1. PbPtSeTe (P4/mmm, #123): DFT-PBEsol (remark: doubtful) average electron speed at the Fermi level 9.576 10⁵ m/s
2. cubic O3Re, +1% biaxial strain in the (110) plane: WC average electron speed at the Fermi level 8.644 10⁵ m/s, energy difference ΔE with respect to the unstrained lattice 3.727 meV/atom, mean in-plane normal stress in the tension-positive convention 4.410 GPa